Calculated properties

## Cu2SiS3(010) slab (space group Cmc21)
r2SCAN results
surface formation energy: 0.4 J m-2

## SmBi3O4Cl4(011) slab (space group Pmm2)
r2SCAN results
surface formation energy: 0.5 J m-2

## ordered In0.0625Ga0.9375N(100) slab (space group Im-3m)
r2SCAN results
surface formation energy: 0.6 J m-2

## LuGa3(NO2)4(NO3)16 (space group I-4), (110) surface
r2SCAN+rVV10 results
remark: may be polar
surface formation energy: 0.3 J m-2

## La17Sc6MoO36(01-1) slab (space group P1)
r2SCAN results
remark: may be polar
surface formation energy: 1.1 J m-2

## Ag2MgSiS4(001) slab (space group I-42m)
r2SCAN results
remark: may be polar
surface formation energy: 1.2 J m-2

## Gd3RuO7 (space group Cmc21), (101) surface
r2SCAN results
remark: may be polar
surface formation energy: 1.2 J m-2

## Ti2CN(001) slab (space group P4/mmm)
PBEsol results
surface formation energy: 1.6 J m-2